Simulation summary

fluorine interstitial close to the amorphous Al₂O₃/amorphous InGaZnO₄ interface, 6.3 Å into the amorphous InGaZnO4 from interface 2, bonded to 2 In at charge +1, bonded to 2 In + 1 Zn at charge -1 by HSE06 (remark: one site in one model; includes a wider rearrangement of the stack; involves a charge at which the stack's own anions bond to each other; the defect moves or rebonds away from this site; not converged with the cell's size; its depth differs with its charge; this method missed its lab check) => E(+1/-1) − E_V, with E_V of amorphous InGaZnO₄ 1.38 eV, (+1/-1) charge transition level below the CBM of amorphous InGaZnO₄ 1.25 eV, E(+1/-1) − E_V, with E_V of amorphous Al₂O₃ 1.31 eV, (+1/-1) charge transition level below the CBM of amorphous Al₂O₃ 4.13 eV
m-HfO₂, scandium–tin complex (Sc_Hf–Sn_Hf), charge -1, atom: O with 1 Sn at 2.08 Å, 2 Hf at 2.16 to 2.21 Å and 1 Sc at 2.33 Å, 2.1 Å from the defect by HSE06 ΔSCF on r²SCAN geometries (remark: such values missed their lab check) => O 1s XPS chemical shift vs. the equivalent site in the defect-free crystal -0.24 eV, O 1s binding energy minus its site-averaged value in the defect-free lattice 0.02 eV
the reaction Ir(C2H4)2(Cp)* + O* → Ir(cyclo[CCHCHCHCH])(C2H4)2* + OH* on Ir(111) precovered with 5.0 O per nm², 1.61 nm² cell by RPBE//rev-vdW-DF2 (remark: a lower path, on which other bonds change too, may exist; the clean surface was searched harder than the layer; the clean surface's cell may differ in width) => transition-state energy relative to that on the clean surface, both referenced to the gas phase 0.49 eV
a-InGaZnO (In:Ga:Zn = 2:3:1), O atom (bonded to 4 In; 2.83 Å from the defect) at an O vacancy (charge +2; the missing O was bonded to 2 In, 1 Ga and 1 Zn; nearest metals In at 2.3 Å, In at 2.6 Å, Zn at 2.7 Å, Ga at 2.7 Å and In at 3.4 Å) by HSE06 on r²SCAN geometries (remark: such values missed their lab check; a learned potential made the glass) => ¹⁷O QCC (C_Q) -1.97 MHz
the reaction HCHO* → CH2* + O* on Rh(111) precovered with 3.0 PF3 per nm², 1.01 nm² cell by rev-vdW-DF2 => C–O distance in the transition state, breaking bond 2.10 Å, magnitude of the TS imaginary frequency with the slab atoms held fixed 407 cm-1, total net Bader charge of the adsorbed species in the TS geometry -0.66 e, E_ZPE(TS) − E_ZPE(IS) -0.08 eV
reaction Ru(Me-amd)2(CO)2* → Ru(CH3NC(CH3)NCH2)(Me-amd)(CO)2* + H* on Ru(10-15) precovered with 11.8 H per nm², 1.69 nm² cell, Me-amd: N,N'-dimethylacetamidinate by optB88-vdW//rev-vdW-DF2 (remark: the same calculation in rev-vdW-DF2 missed its lab check on clean surfaces' barriers; an adsorbed state may be short-lived) => forward activation barrier from the adsorbed reactant 0.94 eV
clean AlN(101̄0) surface, surface Al atom (bonded to 3 N, and to C of the adsorbate; 0.1 Å above the adsorbate-free surface's top heavy atom) beside the adsorbed product of the step ZnEt2 → ZnEt* + Et*, coverage 1.08 per nm² by r²SCAN on r²SCAN+rVV10 geometries (remark: the product may have lower forms) => ground-state Bader charge of Al 2.37 e, final-state partial charge on Al from Bader analysis, including the charge of the core hole 2.57 e
Si diffusion along the Σ3 (112)[1-10] symmetric tilt grain boundary in fcc Al by r2SCAN (remark: this method missed its lab check) => energy penalty for substitutional occupancy by Si relative to its most stable state there 0.00 eV, energy of the Si_Al–V_Al pair relative to the most stable Si state there 0.47 eV, E(Si interstitial or interstitialcy) − E(most stable Si state there) 0.38 eV
a-Na₂Si₂O₅, one Ar atom, at one cell's lowest site, centred 3.01 Å from the nearest atom of the undisturbed glass, closest contact Ar to Na 3.04 Å by r²SCAN+rVV10 (remark: not checked against measurements; a learned potential made the glass) => gas insertion energy E_ins (w.r.t. the free gas, negative for binding) -0.25 eV, vibrational zero-point contribution to the solution energy E_sol 0.01 eV
reactant adduct of the vapor-phase abstraction step SnCl₂ + SiCl₃ → SnCl + SiCl₄, doublet by r²SCAN-D4//ωB97X-D3(BJ) (remark: not checked against measurements) => enthalpy minus the summed enthalpies of the isolated reactants, all at 298 K -72.9 kJ/mol
HfSiO₄ (I4₁/amd, tetragonal), interstitial argon (Arᵢ) by r2SCAN => argon Bader net charge at a total defect charge of 0 -0.05 e, argon Bader net charge at a total defect charge of -2 -0.05 e
cassiterite (SnO₂), substitutional iron impurity at the tin site (Fe_Sn), in its lowest form at each charge by r2SCAN (remark: the supercell may bias an open shell's anisotropy; not checked against measurements) => strain derivative of the defect formation energy, dE_f/dε, for biaxial tension in the (001) plane, q = -1, E_F at the VBM 9 meV/%, slope of defect formation energy vs. tensile strain, uniaxial stress along [100], charge -1, Fermi level at the valence band edge 2 meV/%